formula; symmetry; case; method; remark; surface energy [J/m2]
MnCu2Zn6; C2/m; (010) surface, 5.7 Å film; hybrid DFT (HSE06); "not the ground state; doubtful: it includes the strain energy of another functional's geometry"; 1.1